With r2SCAN+SOC, we obtain for FePd2 in P-3m1, #164 a spin magnetisation of 1.05 T.
With r2SCAN meta-GGA, we obtain for V3InC in Cmcm a plasma frequency of 1.67 eV, a rms Fermi velocity of 2.07 ×10⁵ m/s, a resistivity times mean free path of 39.4 ×10⁻¹⁶ Ω m², a lowest plasma frequency of 1.42 eV, a highest plasma frequency of 1.83 eV and a resistivity times mean free path along best axis of 35.0 ×10⁻¹⁶ Ω m².